Calculated properties

Task: estimate the r²SCAN result for SrNbTeO₆ [P-31c, #163].
Answer: Sr 4d projected DOS at the Fermi level (states/eV per Sr atom) 0.052, Nb 4d projected DOS at the Fermi level (states/eV per Nb atom) 0.86, Te 5s projected DOS at the Fermi level (states/eV per Te atom) 0.87, Te 5p projected DOS at the Fermi level (states/eV per Te atom) 0.027 and O 2p projected DOS at the Fermi level (states/eV per O atom) 0.24

Q: What does r²SCAN give for MoPtSi [Pnma, #62]?
A: The Mo 4d projected DOS at the Fermi level (states/eV per Mo atom) is 0.88, the Pt 5d projected DOS at the Fermi level (states/eV per Pt atom) is 0.19 and the Si 3p projected DOS at the Fermi level (states/eV per Si atom) is 0.077.

Q: What does r²SCAN give for AgCuHgSnS4 [I-4]?
A: The Ag 4d projected DOS at the Fermi level (states/eV per Ag atom) is 0.002, the Cu 3d projected DOS at the Fermi level (states/eV per Cu atom) is 0.008, the Hg 5d projected DOS at the Fermi level (states/eV per Hg atom) is 0.00, the Sn 5s projected DOS at the Fermi level (states/eV per Sn atom) is 0.00, the Sn 5p projected DOS at the Fermi level (states/eV per Sn atom) is 0.00 and the S 3p projected DOS at the Fermi level (states/eV per S atom) is 0.003.

Task: estimate the r²SCAN result for Ta₄VRu₃ [Pmmm, #47].
Answer: Ta 5d projected DOS at the Fermi level (states/eV per Ta atom) 0.41, V 3d projected DOS at the Fermi level (states/eV per V atom) 0.50 and Ru 4d projected DOS at the Fermi level (states/eV per Ru atom) 0.52